Formula  Symmetry  Functional  Average volume per atom [Å³ per atom]
Hf3Ru  Immm  GGA-PBEsol  18.9